WZnAl2 (space group I4/mmm) | r²SCAN | ΔEf: -0.15 eV atom⁻¹
TbFeSi2 (terbium iron silicide) (space group No. 11) | r²SCAN | ΔEf: -0.64 eV atom⁻¹
Ba1 Hf1 O9 Si3 (space group No. 188) | r²SCAN | ΔEf: -3.32 eV atom⁻¹
Ca8Sn2Te9 (space group R-3m) | r²SCANh | ΔEf: -1.66 eV atom⁻¹
TaWSi (tantalum tungsten silicide) (space group No. 69) | r²SCAN | ΔEf: -0.36 eV atom⁻¹
CoTa2F12·2H2O (space group No. 2) | r²SCAN+rVV10 | ΔEf: -2.66 eV atom⁻¹
V4Mo2N7 (vanadium molybdenum nitride) (space group No. 186) | r²SCAN | ΔEf: -0.97 eV atom⁻¹
CaYScO4 (calcium yttrium scandium oxide) (space group No. 62) | r²SCAN | ΔEf: -3.66 eV atom⁻¹
Ga2 Ge2 O7 (space group No. 12) | r²SCANh | ΔEf: -1.88 eV atom⁻¹
Ta4O9 (space group C2/c) | HSE | ΔEf: -2.82 eV atom⁻¹
Al6 Cd1 Ga3 Hg3 Ir8 Pd3 (space group No. 25) | r²SCAN | ΔEf: -0.70 eV atom⁻¹
Al6 Ga3 Hg4 Ir8 Pd3 (space group No. 25) | r²SCAN | ΔEf: -0.68 eV atom⁻¹